First-principles data

Q: What does r2SCAN+U give for Sr2LuUO6 (space group Fm-3m)?
A: The energy above hull is 82 meV/atom and the density is 7.22 g/cm³.

Q: What does r2SCAN meta-GGA give for Nb2Co2Pt intermetallic (space group P4/mbm, tetragonal)?
A: The interband ε2 (3 eV) is 30 and the interband ε2 (5 eV) is 12.

Task: estimate the r2SCAN+rVV10 result for PdRb2Br2Cl2 (space group Cmmm, orthorhombic).
Answer: volume 33.2 Å³/atom

Task: estimate the r2SCAN+rVV10 shifted to the HSE06 gap result for CdBrF (space group P21/m).
Answer: onset of direct absorption at 1 per μm 3.95 eV, theoretical onset above band gap 0.18 eV, onset of direct absorption at 10 per μm 5.22 eV, direct absorption at 589 nm 0.00 per μm and efficiency of an ideal solar cell 0.5 μm thick by direct absorption 0.2 %

Q: What does r2SCAN meta-GGA give for Y3Ag2Zn4 intermetallic (space group C2/m, monoclinic)?
A: The elastic constant (C44) is 31.9 GPa, the elastic constant (C55) is 27.2 GPa, the elastic constant (C66) is 33.1 GPa, the elastic constant (C15) is -14.8 GPa, the elastic constant (C25) is -5.9 GPa and the elastic constant (C35) is -15.3 GPa.

Q: What does r2SCAN+rVV10 give for C6H12N6O9Pb (space group P-1, triclinic)?
A: The theoretical band gap is 3.64 eV.

Task: estimate the r2SCAN meta-GGA result for Mg14InGa intermetallic (space group P4/mmm, tetragonal) (remark: metallic, and in good metals electrons carry most of the heat).
Answer: bulk over shear modulus 1.90, longitudinal sound speed 5.38 km/s, transverse sound speed 2.99 km/s, mean sound speed 3.33 km/s, Debye temperature 354 K and minimum lattice thermal conductivity 0.81 W/(m K)

Q: What does r2SCAN meta-GGA give for ScRuPdAl (space group P4mm)?
A: The interband ε2 (3 eV) is 12 and the interband ε2 (5 eV) is 12.